{"compound": "fergusonite-type YVO₄", "system": "substitutional silver on the vanadium site, 1 of 4 replaced", "method": "HSE06", "remark": "doubtful", "computed maximum gap around the Fermi energy [eV]": 1.590, "observed": "undoped YVO4 (I41/amd): optical gap 4.0 eV (approximate absorption edge)"}
{"compound": "MgPt₆Sn", "space_group": "P4/mmm, #123", "system": "neutral vacancy on the tin sublattice, 32-atom simulation cell", "method": "PBEsol", "DOS within ~0.4 eV of EF [states/eV per atom]": 0.714}
{"compound": "Ba₃Au₄Cu₂", "space_group": "C2/m, #12", "system": "(0 0 1) face, 8.7 Å thick film", "method": "PET-OMAD-S (machine-learned potential)", "specific surface energy [J m⁻²]": 0.47}
{"compound": "Ga₄P₃As", "space_group": "R3m, #160", "system": "substitutional silicon on the gallium site (site 6 of 8), 1 of 24 replaced", "method": "r2SCAN", "computed energy separation between the highest filled and lowest empty states [eV]": 0.000}
{"compound": "α-TiAu", "system": "substitutional bismuth on the titanium site, 1 of 16 replaced", "method": "r2SCAN-L", "remark": "doubtful: it includes the strain energy of another functional's geometry", "substitution energy E_sub [eV]": 1.85}
{"compound": "Ga3AlP2SbAs", "space_group": "P1", "method": "HSE06", "density [g/cc]": 4.477, "mean nearest-neighbor separation [angstrom]": 2.411, "a-axis length [angstrom]": 7.705, "b [angstrom]": 7.716, "unit-cell parameter c [angstrom]": 8.025, "mean interatomic distance between antimony and its 4 nearest neighbouring atoms [angstrom]": 2.584}
{"compound": "YVO₃", "space_group": "Pnma, #62", "system": "substitutional selenium on the oxygen site (5-fold site), 1 of 24 replaced", "method": "MGGAC", "net spin magnetic moment per cell [Bohr magnetons]": 16, "highest spin moment of any atom [Bohr magnetons]": 1.872}
{"compound": "HfZrMo₂Si₂", "space_group": "Pmn2₁, #31", "method": "r2SCAN", "mean interatomic distance between zirconium and its 9 nearest neighbouring atoms [angstrom]": 2.893}
{"compound": "Fe3Ga2", "space_group": "R-3m", "system": "(10-11) surface, 16.7 Å film", "method": "r2SCAN", "specific surface energy [J m⁻²]": 1.63}
{"compound": "Ti₃Sn", "space_group": "Pm3̄n, #223", "method": "r2SCAN", "a-axis length [angstrom]": 5.228}
{"compound": "Ga₃PAs₂", "space_group": "P3m1, #156", "system": "neutral phosphorus-on-gallium antisite (site 2 of 6), 36-atom simulation cell", "method": "B1WC", "remark": "doubtful", "net spin magnetic moment per cell [Bohr magnetons]": 0.000, "highest spin moment of any atom [Bohr magnetons]": 0.000}
{"compound": "CrPd₃Cu₃", "space_group": "P6₃/m, #176", "system": "(0001) face, 4.4 Å thick film", "method": "PBEsol", "remark": "not the ground state", "DOS within ~0.2 eV of EF [states/eV per atom]": 0.788, "spin polarization near the Fermi level [%]": 50.72, "highest spin moment of any atom [Bohr magnetons]": 3.228}
{"compound": "Ba₄N₂F", "space_group": "R3̄m, #166", "system": "substitutional oxygen on the nitrogen site, 1 of 8 replaced", "method": "HSE06", "DOS within ~0.4 eV of EF [states/eV per atom]": 0.251}
{"compound": "MgScNi", "space_group": "P6̄2m, #189", "method": "r2SCAN+rVV10", "DOS within ~0.2 eV of EF [states/eV per atom]": 0.861}
{"compound": "Ta₃RuSe₈", "space_group": "Cm, #8", "system": "substitutional bismuth on the selenium site (site 3 of 4), 1 of 16 replaced", "method": "r2SCAN", "remark": "doubtful: it includes the strain energy of another functional's geometry", "substitution energy E_sub [eV]": 2.32}
{"compound": "PtCu₅", "space_group": "P2/m, #10", "system": "(0 0 1) face, 18.7 Å thick film", "method": "PBEsol", "specific surface energy [J m⁻²]": 1.76}